Calculated properties

Calculations on an O vacancy with added N near the interface of orthorhombic Hf0.5Zr0.5O2(100) on amorphous Al2O3 (a-Al2O3 side of interface 1, d = 0.0 Å) with TASK (remark: one site in one model; the same calculation in HSE06 missed its lab check) yield a (+2/+1) charge transition level above the VBM of orthorhombic Hf0.5Zr0.5O2 of 1.16 eV, a (+1/0) charge transition level above the VBM of orthorhombic Hf0.5Zr0.5O2 of 1.44 eV and a (0/-1) charge transition level above the VBM of orthorhombic Hf0.5Zr0.5O2 of 1.75 eV.

With r2SCAN, we obtain for an O vacancy with added H near the interface of orthorhombic Hf0.5Zr0.5O2(100) on amorphous SiO2 (a-SiO2 side of interface 1, d = 1.9 Å) (remark: one site in one model; a metastable level in HSE06; the same calculation in HSE06 missed its lab check) a (0/-1) charge transition level above the VBM of orthorhombic Hf0.5Zr0.5O2 of 1.81 eV.